Calculated properties

| compound | functional | remark | result |
|---|---|---|---|
| I-42d AgAlSe2(101) on I-42d CuInSe2(101) | HSE06 | not checked against measurements | VBM of the film relative to the substrate -0.76 eV; CBM of the film relative to the substrate 0.82 eV |
| hexagonal Ho(0001) on top of trigonal ZrSe2(0001) | r²SCAN+rVV10 with HSE06 band edges | this method failed a lab check: a barrier's change between two metals on one substrate; 4f levels left out | n-type Schottky barrier height 0.15 eV; p-type Schottky barrier height 0.70 eV |
| Pnma YCuS2(100) on P63/mmc WS2(0001) | r²SCAN+rVV10 | - | interfacial work of separation 0.21 J/m2; smallest cross-interface atomic separation 3.12 angstrom; interfacial dipole shift 0.03 eV |
| fcc Pb(111)/hexagonal NbN(10-10) stack | r²SCAN+rVV10 | - | interfacial work of separation 1.26 J/m2; smallest cross-interface atomic separation 2.39 angstrom; ΔΦ (film relative to the substrate) -1.76 eV |